First-principles data

Within HSE06+D3(BJ), monoclinic InAlO$_{3}$ [C2/m] (remark: without LO-TO splitting) is found to have a highest optical phonon frequency at Γ of 804 cm^-1.